GeO4Si in P6_3; DFT (PBE); highest zone-centre vibration of the computed cell 1153 cm⁻¹
CaO3Si in R-3c; r2SCAN meta-GGA; highest zone-centre vibration of the computed cell 1094 cm⁻¹
Zn2TeS in P-4m2; PBE+U+D3(BJ); highest zone-centre vibration of the computed cell 274.8 cm⁻¹; energy of mixing from ZnTe and ZnS in the F-43m structure 59.60 meV/atom
BaO12SrTe4 in Amm2; MACE-MPA-0 (machine-learned potential); highest zone-centre vibration of the computed cell 767.6 cm⁻¹
BaOPbSr2 in P4/mmm; PBE+D3(BJ); highest zone-centre vibration of the computed cell 253.1 cm⁻¹; energy of mixing from Ba3PbO and Sr3PbO in the Pm-3m structure 21.96 meV/atom
Se2Si, nanosheet; PET-OMAD-S (machine-learned potential); highest zone-centre vibration of the computed cell 485.3 cm⁻¹
AsNa6PS8 in P-4; PET-OMat-S+D3(BJ) (machine-learned potential); highest zone-centre vibration of the computed cell 526.0 cm⁻¹
Sn2Ge3Se2Te2S in Cm; SevenNet-l3i5 (machine-learned potential); highest zone-centre vibration of the computed cell 236.1 cm⁻¹
CdHg3Te4 in P-43m; optB88-vdW; highest zone-centre vibration of the computed cell 134.1 cm⁻¹; energy of mixing from CdTe and HgTe in the F-43m structure 2.840 meV/atom
ScAl3N4 in P-43m; DFT-LDA; highest zone-centre vibration of the computed cell 726.7 cm⁻¹; energy of mixing from AlN and ScN in the F-43m structure 80.95 meV/atom
HfO4Ti in I4_1/amd; DFT-LDA; highest zone-centre vibration of the computed cell 936.6 cm⁻¹
AlGa3Hf8Zr4 in Fmm2; PET-OMat-S (machine-learned potential); highest zone-centre vibration of the computed cell 230.3 cm⁻¹